DFT results

Ta2O5 (space group C2/m)
functional: r2SCAN meta-GGA
average Bader volume of Ta: 9.4 Å^3
average Bader volume of O: 15.1 Å^3

monoclinic Ta<sub>3</sub>As (space group C2/c)
functional: r2SCAN meta-GGA
nearest-neighbour Ta–As distance: 2.61 Å

tetragonal SrPdZnGa<sub>2</sub> (space group I-4m2)
functional: r2SCAN meta-GGA
400–700 nm absorption cross section per volume of a sphere in water in the small-particle limit: 27 μm²/μm³
700–1350 nm absorption cross section per volume of a sphere in water in the small-particle limit: 5.6 μm²/μm³

monoclinic SrZr(AsO<sub>4</sub>)<sub>2</sub> (space group C2/m)
functional: HSE06 hybrid DFT
calculated lowest direct bandgap: 5.41 eV
calculated E<sub>g</sub>^SOC: 5.41 eV

tetragonal ScCo<sub>2</sub>IrB (space group P4/mmm)
functional: r2SCAN meta-GGA
maximum local spin magnetic moment μ<sub>spin</sub> within a sphere: 1.27 μB
ΔE (lowest non-altermagnetic order minus lowest altermagnetic order): -141 meV per magnetic atom

orthorhombic Zr<sub>2</sub>Co<sub>3</sub> (space group Cmce)
functional: r2SCAN meta-GGA
maximum local spin magnetic moment μ<sub>spin</sub> within a sphere: 1.77 μB
ΔE (lowest non-altermagnetic order minus lowest altermagnetic order): -61 meV per magnetic atom

hexagonal Sr<sub>5</sub>Cu<sub>4</sub> (space group P6<sub>3</sub>/mcm)
functional: r2SCAN meta-GGA
E<sub>f</sub>: 0.1 eV atom⁻¹

rhombohedral GeI<sub>2</sub> (space group R-3m)
functional: r2SCAN+rVV10
energy separation between the two highest valence bands: 0.90 eV

ThRu4Sb12 (space group Im-3)
functional: r2SCAN meta-GGA
5s orbital population per Sb atom (occupied states): 1.6
centroid of the occupied Sb 5s PDOS (E<sub>VBM</sub> = 0): -9.48 eV
5p orbital population per Sb atom (occupied states): 3.2
centroid of the occupied Sb 5p PDOS (E<sub>VBM</sub> = 0): -3.21 eV

tetragonal ErOBr (space group P4/nmm)
functional: HSE06 hybrid DFT
remark: 4f levels left out
calculated energy band gap: 5.6 eV

rhombohedral Sr<sub>2</sub>Rh<sub>5</sub>B<sub>2</sub> (space group R-3m)
functional: r2SCAN meta-GGA
mean atomic volume: 16 Å³ per atom

monoclinic Cu(NH<sub>3</sub>)<sub>5</sub>F<sub>2</sub>·NH<sub>3</sub> (space group P2<sub>1</sub>)
functional: HSE06 hybrid DFT
calculated energy band gap: 4.1 eV

trigonal La<sub>3</sub>Co<sub>2</sub>ScO<sub>9</sub> (space group P-3m1)
functional: r2SCAN+U
mean atomic volume: 12 Å³ per atom

cubic Mn<sub>2</sub>GaSe<sub>4</sub> (space group Fd-3m)
functional: r2SCAN with spin–orbit coupling
orbital magnetic moment of manganese with spins along the a axis: 0.013 μB
orbital magnetic moment of selenium with spins along the a axis: 0.008 μB

VMoTe4 (space group P-6m2)
functional: r2SCAN+rVV10
total magnetic moment per atom: 0.2 μB/atom

Cs3RbNa2As2 (space group P3m1)
functional: r2SCAN+rVV10
average Bader volume of Cs: 42.4 Å^3
average Bader volume of Rb: 31.8 Å^3
average Bader volume of Na: 13.5 Å^3
average Bader volume of As: 58.5 Å^3

triclinic NaCu<sub>2</sub>NpCl<sub>8</sub> (space group P-1)
functional: r2SCAN+rVV10
Cu spin moment magnitude (with SOC): 0.36 μB
Np spin moment magnitude (with SOC): 2.71 μB
net spin moment with SOC: 1.88 μB per formula unit

tetragonal Cs<sub>3</sub>CoBr<sub>5</sub> (space group I4/mcm)
functional: HSE06 hybrid DFT
calculated energy band gap: 4.0 eV

monoclinic K<sub>2</sub>DyHoO<sub>4</sub> (space group P2/m)
functional: r2SCAN shifted to the HSE06 gap
n(589 nm, E ⊥ ab): 1.78
refractive index at 589 nm for light polarized along a: 1.86
n (E ∥ b, λ = 589 nm): 1.86

hexagonal Zr<sub>4</sub>GaC<sub>2</sub>As (space group P-6m2)
functional: r2SCAN meta-GGA
occupied C 2p band centre relative to E<sub>F</sub>: -3.03 eV
4s orbital population per As atom (occupied states): 1.5
occupied As 4s band centre relative to E<sub>F</sub>: -10.90 eV
4p orbital population per As atom (occupied states): 3.7
occupied As 4p band centre relative to E<sub>F</sub>: -2.90 eV

monoclinic BaPdO(AsO<sub>4</sub>) (space group C2/c)
functional: r2SCAN meta-GGA
E<sub>f</sub>: -1.7 eV atom⁻¹

Sr12P5N2 (space group C2/m)
functional: r2SCAN+rVV10
remark: metallic, and in good metals electrons carry most of the heat
B/G: 2.15
longitudinal elastic wave velocity (v<sub>l</sub>): 4.28 km s⁻¹
S-wave velocity V<sub>S</sub>: 2.29 km s⁻¹
Debye velocity: 2.56 km s⁻¹
Debye temperature: 242 K
κ<sub>L</sub>,min: 0.50 W m⁻¹ K⁻¹

hexagonal Pd<sub>6</sub>GeAs<sub>2</sub> (space group P-62m)
functional: r2SCAN meta-GGA
average Bader volume of Pd: 15.9 Å^3
average Bader volume of Ge: 12.2 Å^3
average Bader volume of As: 15.4 Å^3

monoclinic YGa<sub>3</sub>Al<sub>2</sub> (space group C2/c)
functional: r2SCAN meta-GGA
reflectivity at 450 nm: 68 %
reflectivity at 550 nm: 68 %
reflectivity at 633 nm: 69 %
reflectivity at 650 nm: 69 %